First-principles data

Co3N (space group P6322)
functional: LDA
N(E) within ~0.2 eV of E_F: 1.290 states/eV per atom
spin polarisation in the vicinity of the Fermi level: -32.80 %
largest on-site spin moment: 0.663 μB

CuNi2Fe (space group P4/mmm), in the unit cell of FePd2Cu
functional: r²SCAN+rVV10
N(E) within ~0.2 eV of E_F: 0.631 states/eV per atom
avg. Fermi velocity v_F: 4.343 10⁵ m/s
spin polarisation in the vicinity of the Fermi level: -47.79 %
largest on-site spin moment: 3.284 μB